First-principles data

Compound; System; Method; Remark; Result
unsupported (111) nanosheet comprising 6 cationic layers of m-HfO2 (P21/c); clean surfaces, 1 substitutional La_Hf and 1 H interstitial in a 49 Å² lateral cell, dopants in the second cation layer; r²SCAN+rVV10; not checked against measurements; "dopant solution energy (H2O and hexagonal La2O3 consumed, monoclinic HfO2 formed) -0.110 eV per La; ΔE_vac(doped) − ΔE_vac(undoped) with ΔE_vac taken as dopant-side face minus far face -0.29 eV"
Ni(CH3NC(CH3)NCH2)* on Al-terminated NiAl(100); -; optB88-vdW//rev-vdW-DF2; the same calculation in rev-vdW-DF2 missed its lab check; ΔE_form (ref. Ni(s), CH4(g), NH3(g), H2(g)) 1.72 eV
pristine Mo(110); Co atom (bonded to 5 C, and to 4 Mo of the surface) of intact adsorbed CoCp2, areal coverage of 0.89 per square nanometer; r²SCAN on r²SCAN+rVV10 geometries; partly dissociated, with a bond stretched by over 18%; "Bader charge on Co in the ground state 0.03 e; Bader charge on Co in the core-hole state, including the charge of the hole -0.01 e; ΔN_Bader of the adsorbate (core-hole state minus ground state, overestimates charge transfer) 0.93"
gaseous CoCp(PMe3); name: (cyclopentadienyl)(trimethylphosphine)cobalt; G0W0@ωB97X-D3(BJ)//ωB97X-D3(BJ); not checked against measurements; "negative of the energy of occupied level 1 relative to vacuum, counted from the highest, degenerate levels grouped 6.1 eV; negative of the energy of occupied level 2 relative to vacuum, counted from the highest, degenerate levels grouped 6.3 eV; negative of the energy of occupied level 3 relative to vacuum, counted from the highest, degenerate levels grouped 6.6 eV; negative of the energy of occupied level 4 relative to vacuum, counted from the highest, degenerate levels grouped 6.8 eV; negative of the energy of occupied level 5 relative to vacuum, counted from the highest, degenerate levels grouped 6.8 eV; negative of the energy of occupied level 6 relative to vacuum, counted from the highest, degenerate levels grouped 7.7 eV"